Calculated properties

PBEsol run on Sr3Sc2Ag2O5Se2 (I4/mmm) finished: C13 = 55.42 GPa, C33 = 111.5 GPa, C44 = 44.31 GPa, Poisson's ratio (Voigt–Reuss–Hill average) = 0.281, v_L (polycrystal) = 5.157 km s⁻¹, shear sound speed (polycrystalline) = 2.848 km s⁻¹
r2SCAN run on SnZrI6 (R-3) finished: D_calc = 4.901 g/cm³, mean nearest-neighbor separation = 2.912 Å, a-axis length = 7.469 Å, unit cell dimension c = 20.43 Å, mean radius of the first coordination shell around the iodine site = 2.874 Å
r2SCAN run on ZrSn3O8 (Pmmm) finished: mean atomic volume = 12.3 Å³ per atom
PET-OMat-S+D3(BJ) (machine-learned potential) run on CsCdP (P4/nmm) finished: K_0 = 25 GPa